Simulation summary

SnHfS$_4$ (Imma, No. 74) | DFT-r2SCAN | hole mass (harmonic mean over directions): 0.708 m_e
Bi$_2$Br$_3$I$_3$ (Cm, No. 8), two-dimensional (2D) nanosheet, 2 layers thick | DFT (LDA) (remark: doubtful) | electron affinity: 4.34 eV